DFT results

With DFT (PBEsol), we obtain for Cd2S2SeTeZn2 (space group C2) (1 + 1 superlattice) an onset of strong absorption (10 per μm) of 2.531 eV, a reflectance at 589 nm of 25.92 %, a refractive index at 589 nm of 3.049, an extinction coefficient at 589 nm of 0.262, a refractive index at 193 nm of 2.034 and an extinction coefficient at 193 nm of 2.046. With HSE06 hybrid DFT, we obtain for Cd3Hg3S4Se2 (space group P1) (2 + 2 superlattice) an onset of strong absorption (10 per μm) of 2.462 eV, a reflectance at 589 nm of 21.14 %, a refractive index at 589 nm of 2.638, an extinction coefficient at 589 nm of 0.381, a refractive index at 193 nm of 2.573 and an extinction coefficient at 193 nm of 1.537. Calculations on Ge2STe (space group Pm) with rev-vdW-DF2 yield an onset of strong absorption (10 per μm) of 0.856 eV, a reflectance at 589 nm of 50.04 %, an extinction coefficient at 589 nm of 2.294, a refractive index at 193 nm of 0.979 and an extinction coefficient at 193 nm of 2.011. Calculations on cubic O3SrTi with DFT (PBEsol) yield an onset of strong absorption (10 per μm) of 2.670 eV, a refractive index at 589 nm of 2.751, an extinction coefficient at 589 nm of 0.011 and a refractive index at 193 nm of 1.931. Experimentally, it has a refractive index of 2.38 (cubic perovskite, at 633 nm, 298 K). With r2SCAN meta-GGA, we obtain for GeS2 (space group P42/nmc) an onset of strong absorption (10 per μm) of 3.751 eV, a reflectance at 589 nm of 21.42 %, a refractive index at 589 nm of 2.721, an extinction coefficient at 589 nm of 0.068, a refractive index at 193 nm of 2.265 and an extinction coefficient at 193 nm of 1.956. In the lab, GeS2 (amorphous) shows a refractive index of 2.2 (at 589 nm). With mBJ, we obtain for Al2Be8CoIr (space group P-4m2) (2 + 2 superlattice) an onset of strong absorption (10 per μm) of 1.086 eV, a reflectance at 589 nm of 49.70 %, a refractive index at 589 nm of 4.508, an extinction coefficient at 589 nm of 2.348, a refractive index at 193 nm of 1.930 and an extinction coefficient at 193 nm of 2.621. With DFT (PBEsol), we obtain for AgScS2 (space group I-42d) an onset of strong absorption (10 per μm) of 2.394 eV, a reflectance at 589 nm of 29.60 %, a refractive index at 589 nm of 3.386, an extinction coefficient at 589 nm of 0.052, a refractive index at 193 nm of 1.809 and an extinction coefficient at 193 nm of 1.254. Calculations on Al2AsSb (space group Cmmm) (3 + 3 superlattice) with r2SCAN+D4 yield an onset of strong absorption (10 per μm) of 2.706 eV, a reflectance at 589 nm of 31.62 %, a refractive index at 589 nm of 3.568, an extinction coefficient at 589 nm of 0.077, a refractive index at 193 nm of 1.005 and an extinction coefficient at 193 nm of 2.505. With DFT (PBEsol), we obtain for Ca2N3P (space group Cmc21) an onset of strong absorption (10 per μm) of 3.391 eV, a reflectance at 589 nm of 16.53 %, a refractive index at 589 nm of 2.370, an extinction coefficient at 589 nm of 0.000, a refractive index at 193 nm of 2.270 and an extinction coefficient at 193 nm of 1.046. Calculations on cubic perovskite O3SiSr with LC-ωPBE yield an onset of strong absorption (10 per μm) of 11.91 eV, a reflectance at 589 nm of 6.076 %, a refractive index at 589 nm of 1.654, an extinction coefficient at 589 nm of 0.000, a refractive index at 193 nm of 1.709 and an extinction coefficient at 193 nm of 0.000. When O3SiSr (monoclinic) is measured, the refractive index is 1.637 (at 589 nm, larger of two listed indices). With HSE06 hybrid DFT, we obtain for NbO4Sb (space group Cmc21) an onset of strong absorption (10 per μm) of 4.125 eV, a reflectance at 589 nm of 14.65 %, a refractive index at 589 nm of 2.240, an extinction coefficient at 589 nm of 0.000, a refractive index at 193 nm of 2.592 and an extinction coefficient at 193 nm of 1.294. Experiment gives NbO4Sb (stibiocolumbite, Pna21) a refractive index of 2.46 (at 589 nm, greatest principal value). With GW (G0W0 from HSE06), we obtain for Ba2BrCINP (space group Cm) (1 + 1 superlattice) an onset of strong absorption (10 per μm) of 4.818 eV, a reflectance at 589 nm of 9.901 %, a refractive index at 589 nm of 1.918, an extinction coefficient at 589 nm of 0.000, a refractive index at 193 nm of 2.023 and an extinction coefficient at 193 nm of 0.737. With HSE06 hybrid DFT, we obtain for BCuSSe (space group I212121) (1 + 1 superlattice) an onset of strong absorption (10 per μm) of 3.901 eV, a reflectance at 589 nm of 21.86 %, a refractive index at 589 nm of 2.757, an extinction coefficient at 589 nm of 0.000, a refractive index at 193 nm of 2.409 and an extinction coefficient at 193 nm of 1.796. Calculations on BiCdHSr (space group P4/nmm) with r2SCAN+D4 yield an onset of strong absorption (10 per μm) of 1.789 eV, a reflectance at 589 nm of 44.87 %, an extinction coefficient at 589 nm of 1.286, a refractive index at 193 nm of 0.818 and an extinction coefficient at 193 nm of 1.824. Calculations on AsB2P (space group P-4m2) (4 + 4 superlattice) with DD-PBE0 yield an onset of strong absorption (10 per μm) of 3.986 eV, a reflectance at 589 nm of 25.95 %, a refractive index at 589 nm of 3.076, an extinction coefficient at 589 nm of 0.002, a refractive index at 193 nm of 5.196 and an extinction coefficient at 193 nm of 3.303. With HSE06 hybrid DFT, we obtain for Pb3Se2SnTe2 (space group Cm) an onset of strong absorption (10 per μm) of 1.469 eV, a reflectance at 589 nm of 57.18 %, a refractive index at 589 nm of 6.131, an extinction coefficient at 589 nm of 2.535, a refractive index at 193 nm of 1.078 and an extinction coefficient at 193 nm of 1.505. With DFT (PBEsol), we obtain for BiNb2O8Sb (space group Cm) (2 + 2 superlattice) an onset of strong absorption (10 per μm) of 3.159 eV, a reflectance at 589 nm of 23.65 %, a refractive index at 589 nm of 2.893, an extinction coefficient at 589 nm of 0.003, a refractive index at 193 nm of 1.706 and an extinction coefficient at 193 nm of 1.804. With DFT (PBEsol), we obtain for In2SSe (space group P2/m) (1 + 1 superlattice) (remark: doubtful: it relaxed to a cell whose proportions differ from the given one's by over 8%) an onset of strong absorption (10 per μm) of 1.605 eV, a reflectance at 589 nm of 42.41 %, a refractive index at 589 nm of 4.466, an extinction coefficient at 589 nm of 1.070, a refractive index at 193 nm of 1.544 and an extinction coefficient at 193 nm of 2.243. Calculations on CZn2 (space group Fm-3m) with B3LYP yield an onset of strong absorption (10 per μm) of 2.094 eV, a reflectance at 589 nm of 33.10 %, a refractive index at 589 nm of 3.643, an extinction coefficient at 589 nm of 0.474, a refractive index at 193 nm of 2.408 and an extinction coefficient at 193 nm of 2.368. Calculations on LiNaS4Sc2 (space group P3m1) (1 + 1 superlattice) with revM11 yield an onset of strong absorption (10 per μm) of 8.769 eV, a reflectance at 589 nm of 9.994 %, a refractive index at 589 nm of 1.925, an extinction coefficient at 589 nm of 0.000, a refractive index at 193 nm of 2.179 and an extinction coefficient at 193 nm of 0.000. With mTASK, we obtain for C2CsN2Rb (space group Pc) (2 + 2 superlattice) an onset of strong absorption (10 per μm) of 8.140 eV, a reflectance at 589 nm of 3.706 %, a refractive index at 589 nm of 1.477, an extinction coefficient at 589 nm of 0.000, a refractive index at 193 nm of 1.612 and an extinction coefficient at 193 nm of 0.000. Calculations on HfO4Zr (space group I41/a) with DFT (PBEsol) (remark: doubtful: a label or description may not fit the structure that was computed) yield an onset of strong absorption (10 per μm) of 4.563 eV, a reflectance at 589 nm of 17.17 %, a refractive index at 589 nm of 2.415, an extinction coefficient at 589 nm of 0.000, a refractive index at 193 nm of 2.821 and an extinction coefficient at 193 nm of 1.097. With PBEsol+D3, we obtain for ZnSiO3 (space group R3c) an onset of strong absorption (10 per μm) of 5.387 eV, a reflectance at 589 nm of 11.47 %, a refractive index at 589 nm of 2.024, an extinction coefficient at 589 nm of 0.000, a refractive index at 193 nm of 2.388 and an extinction coefficient at 193 nm of 0.286. Measurements on ZnSiO3 (amorphous) find a refractive index of 1.65 (at 589 nm). Calculations on InN2Sc (space group Cmmm) (1 + 1 superlattice) with r2SCAN meta-GGA yield an onset of strong absorption (10 per μm) of 3.413 eV, a reflectance at 589 nm of 19.98 %, a refractive index at 589 nm of 2.617, an extinction coefficient at 589 nm of 0.000, a refractive index at 193 nm of 2.062 and an extinction coefficient at 193 nm of 2.096. Calculations on CaMgN3P (space group Cm) (2 + 2 superlattice) with r2SCAN meta-GGA yield an onset of strong absorption (10 per μm) of 4.630 eV, a reflectance at 589 nm of 13.14 %, a refractive index at 589 nm of 2.137, an extinction coefficient at 589 nm of 0.000, a refractive index at 193 nm of 2.525 and an extinction coefficient at 193 nm of 0.837. Calculations on alpha-PbO2-type O2Sn with r2SCAN meta-GGA yield an onset of strong absorption (10 per μm) of 4.103 eV, an extinction coefficient at 589 nm of 0.013 and a refractive index at 193 nm of 2.271. Measurements on O2Sn (P42/mnm) find a refractive index of 1.997 (at 589 nm). With HLE16, we obtain for PbS2 (space group Pnnm) an onset of strong absorption (10 per μm) of 2.118 eV, a reflectance at 589 nm of 25.93 %, a refractive index at 589 nm of 2.998, an extinction coefficient at 589 nm of 0.452, a refractive index at 193 nm of 1.643 and an extinction coefficient at 193 nm of 1.144. Calculations on InK2O4Sc (space group P-3m1) (1 + 1 superlattice) with DFT (PBEsol) yield an onset of strong absorption (10 per μm) of 4.352 eV, a reflectance at 589 nm of 12.74 %, a refractive index at 589 nm of 2.110, an extinction coefficient at 589 nm of 0.000, a refractive index at 193 nm of 2.175 and an extinction coefficient at 193 nm of 0.784. With HLE16, we obtain for PbSe2 (space group Pnnm) an onset of strong absorption (10 per μm) of 1.536 eV, a reflectance at 589 nm of 25.24 %, a refractive index at 589 nm of 2.841, an extinction coefficient at 589 nm of 0.669, a refractive index at 193 nm of 0.781 and an extinction coefficient at 193 nm of 2.211. With GAM, we obtain for AlInN4Sc2 (space group Pm) an onset of strong absorption (10 per μm) of 3.296 eV, a reflectance at 589 nm of 22.74 %, a refractive index at 589 nm of 2.823, an extinction coefficient at 589 nm of 0.011, a refractive index at 193 nm of 1.828 and an extinction coefficient at 193 nm of 1.907. With vdW-DF2, we obtain for Mg3ZnSe4 (space group P-43m) an onset of strong absorption (10 per μm) of 2.821 eV, a reflectance at 589 nm of 20.54 %, a refractive index at 589 nm of 2.610, an extinction coefficient at 589 nm of 0.325, a refractive index at 193 nm of 2.159 and an extinction coefficient at 193 nm of 1.560. Calculations on F8K2LaLu (space group P4/mmm) (2 + 2 superlattice) with DFT (PBEsol) yield an onset of strong absorption (10 per μm) of 7.358 eV, a reflectance at 589 nm of 5.016 %, a refractive index at 589 nm of 1.577, an extinction coefficient at 589 nm of 0.000, a refractive index at 193 nm of 1.803 and an extinction coefficient at 193 nm of 0.005.